Computed values

| formula | case | theory | remark | Δφ_Bn on switching P from pointing toward the electrode to pointing away from it [eV] |
|---|---|---|---|---|
| shorted metal-ferroelectric-metal structure of Pca2_1 Hf0.5Zr0.5O2(111) with Ru(0001) as top and bottom electrodes | 6 cation planes thick, ordered alloy, hcp Ru strained to fit the film, abrupt single-domain model, polarization counted from cubic fluorite, with Al in place of the metal of the electrode's first plane at its top interface, at the top electrode | TASK on r²SCAN+rVV10 geometries | the same calculation in r2SCAN+rVV10 missed its lab check; includes any change in the interface's bonding | -0.22 |
| slab of Pca2_1 Hf0.5Zr0.5O2(001) in contact on both sides with the Si face of short-circuited CoSi2(001) electrodes | 8 cation planes thick, ordered alloy, fluorite-type CoSi2 strained to fit the film, abrupt single-domain model, polarization counted from cubic fluorite, with 1/2 H added for each outermost cation at its top interface, at the top electrode | LDA on r²SCAN+rVV10 geometries | the same calculation in r2SCAN+rVV10 missed its lab check; the electrode is strained by up to 5.1%; includes any change in the interface's bonding | 0.26 |